Relaxed structures from a DFT study of these cases:
- Fe on Ga's site with added H near the interface of amorphous HfO2 on amorphous InGaZnO4
- Fe on Ga's site near the interface of amorphous HfO2 on amorphous InGaZnO4

They can include metastable forms and reference structures, such as a clean host or a free molecule. Learned potentials proposed many of the starting structures, and made any amorphous part.

A periodic cell (FeGa19HHf40In20O160Zn20, charge +4), relaxed in r2SCAN:
261
Lattice="11 0 0 0 11 0 0 0 26.3517" pbc="T T T"
O 7.803 0.999 0.114
O 6.007 8.381 0.139
In 1.682 9.312 0.242
O 4.375 5.679 0.4
O 5.155 0.085 0.452
O 3.401 8.252 0.646
Ga 0.841 4.338 0.738
In 9.471 2.177 0.892
O 10.338 5.585 0.873
Zn 5.166 2.033 0.978
O 0.175 7.946 1.161
Zn 6.94 7.492 1.618
O 7.569 9.766 1.587
O 7.137 5.412 1.714
In 4.824 9.542 1.798
In 1.858 1.062 1.887
In 9.679 9.525 1.883
O 0.741 10.281 1.896
O 0.729 2.846 2.002
O 1.816 5.363 2.031
Zn 7.211 0.584 2.066
O 3.631 2.191 2.211
Ga 8.977 5.499 2.22
In 3.629 6.573 2.152
O 6.605 2.392 2.298
O 8.721 7.43 2.329
Ga 0.659 6.8 2.542
O 9.216 3.669 2.633
O 9.191 0.867 2.681
O 5.304 7.729 2.804
O 3.237 10.496 2.793
Zn 2.973 3.81 2.969
Zn 6.211 4.15 2.963
O 2.031 7.827 3.173
O 5.869 10.873 3.431
O 4.549 4.907 3.513
Ga 1.732 9.637 3.577
Zn 4.248 0.98 3.694
O 10.435 5.944 3.667
In 0.097 3.852 3.796
Zn 8.246 2.402 3.856
O 10.206 9.239 3.958
O 1.226 0.584 4.111
In 10.198 0.299 4.609
O 7.623 5.896 4.588
In 9.033 7.562 4.576
O 1.984 3.946 4.652
In 5.719 6.964 4.719
Ga 6.797 10.271 4.886
O 6.817 3.184 4.959
O 7.153 8.521 5.042
O 3.654 6.679 5.126
O 10.155 2.596 5.158
O 8.18 0.511 5.284
O 3.788 1.762 5.412
O 2.232 9.477 5.419
In 3.6 4.653 5.734
Ga 7.269 4.679 5.934
Zn 5.531 2.068 6.012
In 2.054 0.603 6.08
Ga 2.994 7.988 6.163
O 5.602 5.369 6.413
O 5.985 10.972 6.434
O 10.985 10.668 6.527
O 9.756 7.556 6.612
Zn 0.345 8.761 6.82
Ga 10.634 3.028 6.894
O 4.706 8.36 6.937
Ga 7.828 0.863 7.101
O 8.447 4.709 7.348
O 0.128 4.738 7.377
O 1.731 7.431 7.355
O 1.04 1.914 7.547
Ga 4.82 10.076 7.521
O 6.597 2.207 7.634
Ga 9.784 6.011 7.58
O 9.274 2.046 7.757
Zn 5.522 6.778 7.779
O 3.136 10.785 7.766
O 3.206 4.325 7.851
Zn 1.732 5.662 8.152
O 8.485 10.537 8.22
In 10.507 0.396 8.472
O 7.3 6.929 8.601
Zn 2.251 2.739 8.775
O 0.674 9.532 8.897
In 7.95 3.346 8.973
In 8.136 8.707 8.969
Zn 5.653 1.46 9.242
O 5.519 10.527 9.216
O 10.323 6.692 9.321
Ga 2.429 10.024 9.302
O 4.62 6.243 9.428
O 4.099 2.481 9.556
Ga 4.387 4.369 9.607
O 3.769 8.767 9.795
O 6.288 4.3 10.081
O 2.103 5.711 10.081
Ga 0.093 8.274 10.145
O 7.234 1.778 10.251
O 10.192 0.893 10.446
O 9.293 3.9 10.447
In 6.504 6.38 10.589
Ga 3.214 7.109 10.596
O 6.627 8.627 10.601
O 9.429 8.952 10.621
Fe 5.177 9.486 10.617
O 2.333 0.145 10.683
O 1.633 2.797 10.666
Ga 9.784 5.633 10.765
O 1.593 8.107 11.206
In 8.385 0.517 11.337
In 3.349 1.769 11.503
Ga 1.797 4.438 11.471
Zn 0.66 0.387 11.587
O 3.743 4.324 11.582
O 8.344 6.395 11.59
Zn 6.621 3.133 11.829
O 0.098 5.099 11.942
O 4.66 7.006 11.936
O 4.872 9.96 12.125
O 5.261 1.798 12.274
In 9.897 3.168 12.388
In 8.941 8.52 12.702
O 0.077 9.816 12.682
O 8.102 2.134 12.841
Ga 4.462 5.417 12.882
O 8.087 10.466 13.048
O 0.084 1.617 13.1
O 6.205 4.666 13.091
Ga 1.145 8.321 13.111
H 5.161 1.791 13.241
Zn 5.615 8.353 13.289
O 2.855 0.877 13.44
O 1.688 3.944 13.416
O 10.559 7.328 13.368
Zn 7.88 5.824 13.584
O 2.164 6.759 13.583
O 7.313 7.686 13.643
O 9.506 4.577 13.935
Hf 0.458 5.603 14.112
Zn 10.616 10.904 14.126
Hf 1.675 2.194 14.407
Zn 3.277 10.295 14.474
Hf 7.673 0.971 14.642
O 4.335 5.646 14.719
O 4.522 8.649 14.814
O 1.816 8.937 14.873
O 5.866 2.33 14.979
Hf 5.755 4.315 15.287
O 9.265 0.044 15.442
Hf 3.094 7.2 15.535
O 0.901 0.401 15.637
O 7.404 5.327 15.596
O 8.649 2.443 15.749
O 0.326 2.963 15.735
O 6.375 10.893 15.708
O 3.099 2.746 15.778
O 10.319 6.041 15.793
O 1.764 5.571 15.924
Hf 9.211 4.369 16.091
O 3.852 10.749 16.285
Hf 4.697 1.481 16.508
Hf 10.267 1.395 16.713
Hf 5.565 9.266 16.668
Hf 0.95 9.675 16.827
O 7.168 8.07 17.052
O 5.46 4.246 17.227
O 4.449 7.57 17.231
O 2.005 7.869 17.194
O 10.477 8.22 17.172
Hf 1.847 3.511 17.344
Hf 0.469 6.412 17.447
O 10.817 4.304 17.598
O 8.297 4.734 17.897
O 10.377 10.653 17.859
Hf 6.806 6.093 18.007
O 5.848 1.497 18.087
O 1.006 1.926 18.247
Hf 8.807 8.792 18.197
O 3.452 2.43 18.258
O 2.143 10.263 18.269
O 9.291 2.032 18.367
O 2.037 5.22 18.568
O 5.081 9.808 18.606
O 7.843 10.487 18.643
Hf 3.337 8.556 18.949
Hf 5.2 3.306 19.143
O 8.037 7.173 19.2
Hf 9.772 3.843 19.312
O 10.504 6.098 19.318
O 5.707 5.425 19.52
Hf 2.47 0.903 19.574
Hf 9.497 0.469 19.685
O 1.516 7.832 19.739
Hf 6.196 0.227 19.806
O 9.836 8.966 19.995
O 6.762 2.579 20.209
O 4.463 1.287 20.34
Hf 1.31 5.798 20.381
O 8.521 4.813 20.497
O 0.395 0.255 20.552
O 4.154 7.635 20.551
O 2.872 9.995 20.562
O 0.388 4.013 20.666
O 9.563 2.281 20.83
O 4.123 3.883 20.752
Hf 9.185 6.697 20.911
O 7.98 0.226 21.017
Hf 0.66 9.193 21.058
O 2.188 2.025 21.291
Hf 4.607 5.78 21.514
O 5.899 9.9 21.473
Hf 7.532 3.544 21.772
O 0.065 7.013 21.773
Hf 0.305 2.24 21.869
O 7.854 7.828 21.884
O 2.494 5.97 21.98
O 6.434 5.224 22.208
Hf 4.069 9.24 22.198
Hf 4.049 2.354 22.259
Hf 7.816 9.78 22.432
O 1.978 8.72 22.585
O 10.002 9.582 22.577
O 3.943 0.239 22.808
O 8.859 5.553 22.844
O 6.083 2.452 22.904
O 4.994 7.381 23.036
O 4.073 4.309 23.155
O 0.544 0.808 23.449
O 8.628 2.871 23.356
Hf 1.457 6.981 23.443
O 0.331 3.397 23.517
Hf 7.187 6.693 23.531
O 8.434 0.062 24.082
O 7.149 8.727 24.137
O 3.195 2.147 24.26
Hf 9.616 4.414 24.401
Hf 10.345 10.417 24.4
O 3.9 9.271 24.477
O 6.046 0.3 24.564
Hf 7.194 2.021 24.613
O 0.029 6.024 24.589
O 2.895 6.346 24.706
Hf 4.044 0.25 24.83
O 5.825 5.82 24.845
O 0.546 8.63 24.908
Hf 1.133 2.075 24.99
Hf 3.923 4.332 25.119
O 8.441 6.322 25.242
Hf 4.525 7.431 25.256
O 5.502 3.057 25.705
O 8.166 3.588 25.709
Hf 7.214 10.002 25.779
O 10.731 0.807 25.937
O 10.698 3.341 25.936
Hf 10.107 7.253 25.887
O 2.205 3.693 26.005
O 9.235 9.227 25.961
O 2.331 0.389 26.106
Zn 6.747 4.843 26.267

A periodic cell (FeGa19HHf40In20O160Zn20, charge +2), relaxed in r2SCAN:
261
Lattice="11 0 0 0 11 0 0 0 26.3517" pbc="T T T"
O 7.825 1.042 0.066
O 6.001 8.395 0.122
In 1.682 9.333 0.242
O 4.363 5.693 0.395
O 5.158 0.081 0.454
O 3.398 8.274 0.642
Ga 0.841 4.333 0.731
In 9.483 2.155 0.882
O 10.345 5.587 0.852
Zn 5.198 2.016 0.978
O 0.181 7.947 1.153
O 7.602 9.769 1.547
Zn 6.929 7.484 1.597
O 7.151 5.427 1.668
In 4.841 9.555 1.813
In 1.873 1.06 1.897
In 9.668 9.508 1.889
O 0.729 10.289 1.891
O 0.731 2.839 1.992
O 1.811 5.358 2.03
Zn 7.235 0.571 2.114
In 3.612 6.593 2.119
O 3.641 2.2 2.219
Ga 8.976 5.505 2.198
O 6.573 2.398 2.35
O 8.726 7.425 2.34
Ga 0.653 6.798 2.537
O 9.219 3.677 2.611
O 9.21 0.902 2.693
Zn 6.165 4.185 2.84
O 5.292 7.724 2.796
O 3.225 10.494 2.792
Zn 2.988 3.826 2.971
O 2.024 7.826 3.172
O 4.561 4.943 3.513
O 5.841 10.828 3.468
Ga 1.717 9.636 3.579
Zn 4.261 0.982 3.698
O 10.445 5.928 3.658
Zn 8.182 2.436 3.791
In 0.096 3.844 3.783
O 10.219 9.244 3.962
O 1.233 0.58 4.116
In 10.194 0.319 4.597
O 1.989 3.945 4.65
O 7.616 5.859 4.58
In 9.024 7.547 4.553
In 5.701 6.911 4.688
Ga 6.782 10.232 4.907
O 7.136 8.478 5.045
O 6.865 3.114 5.058
O 10.186 2.599 5.167
O 3.637 6.659 5.162
O 8.181 0.465 5.284
O 3.783 1.765 5.425
O 2.217 9.459 5.43
In 3.596 4.63 5.752
Ga 7.27 4.66 5.942
Zn 5.528 2.038 6.04
In 2.062 0.586 6.086
Ga 2.993 7.98 6.19
O 5.595 5.346 6.422
O 9.819 7.51 6.535
O 0.001 10.681 6.519
O 5.979 10.957 6.45
Zn 0.334 8.76 6.791
Ga 10.662 3.036 6.894
O 4.699 8.354 6.948
Ga 7.839 0.889 7.073
O 0.108 4.746 7.402
O 8.398 4.763 7.402
O 1.737 7.444 7.402
O 1.054 1.911 7.558
Ga 9.761 6.038 7.594
Ga 4.842 10.054 7.567
O 9.279 2.077 7.747
O 6.588 2.178 7.679
Zn 5.525 6.772 7.773
O 3.16 10.784 7.794
O 3.197 4.301 7.871
Zn 1.719 5.656 8.16
O 8.515 10.567 8.177
In 10.504 0.406 8.459
O 7.265 7.048 8.626
Zn 2.276 2.708 8.79
O 0.643 9.549 8.9
In 7.941 3.335 8.981
In 7.871 8.913 9.104
O 5.667 10.397 9.23
Zn 5.672 1.356 9.264
O 10.319 6.689 9.334
Ga 2.406 9.998 9.299
O 4.607 6.218 9.423
O 4.136 2.442 9.56
Ga 4.401 4.344 9.611
O 3.723 8.74 9.791
O 6.297 4.306 10.102
O 2.095 5.673 10.091
Ga 0.018 8.3 10.132
O 7.24 1.762 10.277
O 10.202 0.911 10.44
O 9.281 3.898 10.46
In 6.492 6.405 10.579
Ga 3.177 7.094 10.583
O 9.365 8.991 10.636
O 2.351 0.13 10.681
O 1.643 2.767 10.678
Fe 5.075 9.464 10.716
Ga 9.776 5.634 10.768
O 6.574 8.601 10.785
O 1.526 8.08 11.189
In 8.417 0.521 11.364
In 3.376 1.75 11.506
Ga 1.792 4.412 11.479
Zn 0.678 0.414 11.576
O 3.744 4.278 11.588
O 8.335 6.386 11.607
Zn 6.624 3.128 11.827
O 0.089 5.093 11.949
O 4.598 6.978 11.941
O 4.788 9.961 12.235
O 5.282 1.786 12.296
In 9.889 3.18 12.398
In 8.89 8.498 12.696
O 0.094 9.841 12.668
O 8.105 2.137 12.858
Ga 4.455 5.391 12.877
O 0.075 1.627 13.101
O 6.197 4.652 13.105
Ga 1.125 8.329 13.092
O 8.103 10.47 13.073
H 5.173 1.795 13.262
Zn 5.604 8.35 13.256
O 2.85 0.891 13.437
O 1.681 3.952 13.422
O 10.537 7.343 13.374
Zn 7.862 5.819 13.592
O 2.136 6.767 13.59
O 7.291 7.675 13.688
O 9.495 4.584 13.943
Hf 0.445 5.614 14.114
Zn 10.607 10.901 14.117
Hf 1.668 2.194 14.407
Zn 3.314 10.282 14.42
Hf 7.673 0.966 14.651
O 4.314 5.628 14.716
O 4.53 8.62 14.823
O 1.824 8.951 14.855
O 5.858 2.324 14.992
Hf 5.743 4.31 15.293
O 9.272 0.049 15.447
Hf 3.09 7.204 15.523
O 0.903 0.416 15.628
O 7.393 5.32 15.606
O 0.318 2.976 15.732
O 6.387 10.876 15.706
O 8.646 2.446 15.752
O 3.094 2.753 15.775
O 10.31 6.048 15.799
O 1.754 5.569 15.925
Hf 9.209 4.37 16.096
O 3.854 10.748 16.247
Hf 4.681 1.481 16.514
Hf 10.271 1.402 16.714
Hf 5.566 9.254 16.657
Hf 0.965 9.687 16.813
O 7.169 8.064 17.049
O 5.448 4.241 17.23
O 4.449 7.559 17.238
O 2.007 7.874 17.179
O 10.484 8.232 17.164
Hf 1.844 3.521 17.342
Hf 0.469 6.421 17.449
O 10.816 4.309 17.6
O 10.395 10.662 17.845
O 8.296 4.728 17.896
Hf 6.809 6.091 18.01
O 5.85 1.498 18.077
O 1.002 1.938 18.244
Hf 8.809 8.793 18.191
O 3.452 2.427 18.25
O 2.157 10.274 18.252
O 9.287 2.025 18.362
O 2.037 5.226 18.565
O 5.086 9.812 18.589
O 7.848 10.488 18.625
Hf 3.348 8.557 18.948
Hf 5.203 3.303 19.15
O 8.044 7.175 19.199
Hf 9.778 3.829 19.313
O 10.501 6.109 19.312
O 5.714 5.421 19.515
Hf 2.482 0.902 19.581
Hf 9.515 0.453 19.681
O 1.515 7.841 19.722
Hf 6.207 0.234 19.799
O 9.841 9.015 19.971
O 6.778 2.583 20.194
O 4.474 1.296 20.33
Hf 1.308 5.811 20.381
O 0.423 0.254 20.539
O 8.525 4.8 20.484
O 4.157 7.628 20.535
O 2.893 10.002 20.548
O 0.389 4.027 20.666
O 9.598 2.261 20.812
O 4.133 3.887 20.758
Hf 9.181 6.676 20.921
O 7.988 0.228 21.001
Hf 0.66 9.198 21.055
O 2.2 2.038 21.282
Hf 4.602 5.787 21.531
O 5.907 9.906 21.457
Hf 7.516 3.559 21.777
O 0.064 7.023 21.759
Hf 0.322 2.243 21.871
O 7.869 7.837 21.873
O 2.489 5.981 21.972
O 6.439 5.243 22.193
Hf 4.077 9.257 22.204
Hf 4.063 2.368 22.279
Hf 7.82 9.787 22.43
O 1.988 8.728 22.567
O 10.025 9.581 22.555
O 3.954 0.248 22.805
O 8.863 5.556 22.831
O 6.091 2.455 22.879
O 4.993 7.401 23.022
O 4.072 4.314 23.169
O 8.647 2.873 23.327
O 0.56 0.813 23.436
Hf 1.469 6.995 23.448
O 0.35 3.402 23.511
Hf 7.192 6.708 23.533
O 8.46 0.069 24.048
O 7.16 8.738 24.126
O 3.203 2.141 24.262
Hf 9.63 4.415 24.383
Hf 10.352 10.416 24.388
O 6.07 0.299 24.543
O 3.903 9.281 24.468
Hf 7.222 2.013 24.609
O 0.037 6.028 24.57
O 2.897 6.364 24.696
Hf 4.075 0.254 24.836
O 5.833 5.842 24.831
O 0.57 8.627 24.894
Hf 1.153 2.068 24.989
Hf 3.937 4.348 25.133
O 8.454 6.341 25.226
Hf 4.535 7.443 25.264
O 5.509 3.056 25.701
O 8.181 3.611 25.666
Hf 7.226 10.023 25.795
O 10.756 0.791 25.92
O 10.704 3.328 25.926
Hf 10.119 7.261 25.87
O 9.256 9.227 25.918
O 2.21 3.699 25.997
O 2.347 0.402 26.109
Zn 6.775 4.853 26.222

A periodic cell (FeGa19HHf40In20O160Zn20, net moment 4 μB), relaxed in r2SCAN:
261
Lattice="11 0 0 0 11 0 0 0 26.3517" pbc="T T T"
O 7.827 1.04 0.056
O 6.003 8.382 0.126
In 1.695 9.309 0.219
O 5.154 0.07 0.445
O 4.342 5.685 0.413
Ga 0.835 4.325 0.718
O 3.396 8.245 0.655
O 10.339 5.578 0.843
In 9.488 2.15 0.875
Zn 5.209 2.009 0.995
O 0.18 7.938 1.128
O 7.589 9.767 1.537
Zn 6.913 7.463 1.613
O 7.129 5.4 1.703
In 4.821 9.538 1.803
O 0.716 10.274 1.844
In 1.849 1.037 1.879
In 9.658 9.533 1.857
O 0.719 2.827 1.974
O 1.796 5.34 2.017
Zn 7.24 0.581 2.086
O 3.622 2.153 2.187
Ga 8.964 5.489 2.178
In 3.613 6.554 2.185
O 8.727 7.42 2.304
O 6.588 2.397 2.357
Ga 0.63 6.772 2.5
O 9.233 0.849 2.641
O 9.199 3.653 2.606
O 5.292 7.717 2.818
O 3.186 10.451 2.786
Zn 2.942 3.76 2.948
Zn 6.181 4.175 2.96
O 1.984 7.808 3.145
O 5.805 10.832 3.397
O 4.491 4.856 3.502
Ga 1.638 9.612 3.549
O 10.416 5.911 3.628
Zn 4.206 0.939 3.692
Zn 8.167 2.426 3.84
In 0.07 3.833 3.77
O 10.253 9.243 3.919
O 1.206 0.586 4.082
In 9.034 7.555 4.514
In 10.172 0.315 4.58
O 1.948 3.928 4.627
O 7.568 5.933 4.604
In 5.693 7.072 4.788
Ga 6.773 10.303 4.84
O 6.776 3.228 5.012
O 3.595 6.672 5.028
O 7.194 8.571 4.988
O 10.121 2.591 5.132
O 8.134 0.587 5.2
O 3.732 1.75 5.388
O 2.107 9.43 5.397
In 3.576 4.665 5.683
Zn 5.472 2.064 6.009
Ga 7.203 4.739 5.965
In 2.016 0.56 6.072
Ga 2.925 7.953 6.099
O 5.923 0.001 6.339
O 5.544 5.464 6.428
O 9.837 7.47 6.468
O 10.94 10.699 6.491
O 4.69 8.362 6.739
Zn 0.298 8.768 6.778
Ga 10.625 2.983 6.867
Ga 7.797 0.892 7.041
O 0.089 4.698 7.312
O 1.714 7.381 7.327
O 8.305 4.851 7.446
O 0.998 1.871 7.526
Ga 9.783 6.006 7.532
Ga 4.817 10.041 7.478
O 6.552 2.194 7.625
O 9.233 2.081 7.74
O 3.117 10.723 7.724
O 3.152 4.28 7.785
Zn 5.409 6.874 7.82
O 8.5 10.507 8.017
Zn 1.692 5.624 8.143
In 10.426 0.359 8.494
Zn 2.207 2.703 8.727
O 6.995 7.317 8.847
O 0.603 9.484 8.8
In 7.876 3.323 8.972
O 5.695 10.368 9.048
Zn 5.625 1.301 9.215
O 10.311 6.581 9.27
In 7.685 9.164 9.305
Ga 2.377 9.934 9.265
O 4.496 6.173 9.365
O 4.073 2.409 9.454
Ga 4.334 4.306 9.535
O 3.691 8.742 9.739
O 6.21 4.296 10.049
Ga 0.011 8.208 10.031
O 2.043 5.693 10.074
O 7.152 1.798 10.263
O 2.132 0.198 10.517
O 9.971 0.811 10.473
O 9.193 3.88 10.464
Ga 3.157 7.137 10.52
O 1.529 2.814 10.581
In 6.369 6.351 10.601
O 9.409 8.845 10.589
Ga 9.675 5.626 10.736
Fe 5.017 9.737 10.911
O 1.484 8.078 11.136
O 6.976 9.638 11.22
In 3.259 1.743 11.377
Ga 1.698 4.428 11.435
In 8.137 0.443 11.458
O 3.672 4.181 11.518
Zn 0.517 0.389 11.56
O 8.221 6.364 11.57
Zn 6.512 3.059 11.815
O 10.99 5.101 11.914
O 4.634 6.874 11.877
O 5.206 1.624 12.16
In 9.752 3.126 12.382
In 8.796 8.536 12.612
O 4.399 9.655 12.671
O 0.101 9.868 12.704
Ga 4.433 5.268 12.79
O 7.958 2.106 12.92
Ga 1.069 8.335 13.009
H 5.036 1.519 13.106
O 10.964 1.63 13.131
O 6.153 4.562 13.084
O 2.771 0.996 13.299
O 10.469 7.358 13.343
O 8.402 10.559 13.339
O 1.587 3.96 13.379
Zn 5.571 8.345 13.36
O 2.058 6.72 13.463
Zn 7.782 5.797 13.574
O 7.266 7.66 13.66
O 9.441 4.565 13.932
Hf 0.31 5.617 14.051
Zn 10.384 10.869 14.122
Zn 3.349 10.3 14.15
Hf 1.611 2.202 14.35
O 4.189 5.465 14.613
O 1.903 8.898 14.737
Hf 7.674 0.977 14.782
O 5.827 2.293 15.079
O 4.728 8.174 15.175
Hf 5.656 4.268 15.33
Hf 3.002 7.116 15.267
O 7.327 5.265 15.534
O 0.87 0.373 15.576
O 9.207 0.013 15.684
O 8.694 2.457 15.772
O 3.088 2.676 15.763
O 0.364 2.929 15.789
O 10.272 6.056 15.812
O 6.303 10.883 15.784
O 1.705 5.557 15.851
O 3.722 10.645 16.049
Hf 9.131 4.41 16.128
Hf 4.634 1.33 16.501
Hf 10.313 1.367 16.746
Hf 5.687 9.143 16.694
Hf 1.204 9.704 16.736
O 7.394 8.173 16.919
O 2.305 7.847 17.102
O 10.715 8.274 17.114
Hf 1.841 3.46 17.327
O 5.402 4.357 17.285
Hf 0.559 6.417 17.4
O 10.823 4.319 17.597
O 4.951 7.452 17.823
O 8.242 4.748 17.899
O 10.506 10.636 17.916
O 5.863 1.529 18.06
Hf 6.654 6.207 18.117
Hf 8.961 8.847 18.101
O 3.462 2.376 18.248
O 1.024 1.907 18.281
O 2.279 10.279 18.268
O 9.307 2.03 18.376
O 2.065 5.2 18.525
O 5.095 9.937 18.555
O 7.934 10.483 18.636
Hf 3.489 8.531 18.991
Hf 5.207 3.294 19.135
O 8.046 7.269 19.158
Hf 9.749 3.875 19.28
O 10.537 6.138 19.265
Hf 2.514 0.883 19.6
Hf 9.56 0.479 19.684
O 5.75 5.395 19.661
O 1.605 7.819 19.673
Hf 6.249 0.269 19.771
O 9.914 8.896 19.974
O 6.804 2.594 20.181
O 4.507 1.295 20.345
Hf 1.329 5.799 20.341
O 8.546 4.871 20.493
O 0.449 0.241 20.564
O 0.4 4.031 20.63
O 4.204 7.647 20.645
O 2.917 9.984 20.584
O 9.599 2.298 20.815
O 4.134 3.862 20.763
Hf 9.205 6.778 20.846
O 8.027 0.229 20.998
Hf 0.729 9.171 21.019
O 2.219 2.034 21.301
O 5.927 9.926 21.456
Hf 4.624 5.752 21.568
O 0.103 7.026 21.725
Hf 7.554 3.578 21.76
Hf 0.335 2.272 21.857
O 7.862 7.839 21.874
O 2.497 5.95 21.954
Hf 4.112 9.242 22.233
Hf 4.085 2.354 22.281
O 6.453 5.218 22.256
Hf 7.825 9.793 22.421
O 10.03 9.576 22.544
O 2.014 8.705 22.575
O 3.969 0.244 22.818
O 8.881 5.572 22.847
O 6.121 2.452 22.865
O 5.026 7.392 23.075
O 4.09 4.301 23.181
O 8.67 2.877 23.317
O 0.559 0.826 23.424
Hf 1.479 6.968 23.423
O 0.369 3.418 23.501
Hf 7.209 6.704 23.547
O 8.468 0.09 24.034
O 7.189 8.745 24.132
O 3.214 2.139 24.27
Hf 9.629 4.429 24.375
Hf 10.358 10.419 24.363
O 6.077 0.299 24.538
O 3.911 9.274 24.492
Hf 7.245 2.004 24.587
O 0.047 6.031 24.57
O 2.902 6.344 24.683
Hf 4.081 0.252 24.845
O 5.849 5.831 24.869
O 0.57 8.631 24.876
Hf 1.153 2.066 24.977
Hf 3.943 4.336 25.146
O 8.459 6.343 25.242
Hf 4.537 7.417 25.288
O 5.51 3.047 25.714
O 8.177 3.609 25.653
Hf 7.221 10.018 25.792
O 10.758 0.796 25.905
O 10.703 3.325 25.913
Hf 10.121 7.272 25.858
O 9.261 9.241 25.91
O 2.209 3.69 25.994
O 2.341 0.388 26.094
Zn 6.754 4.809 26.261
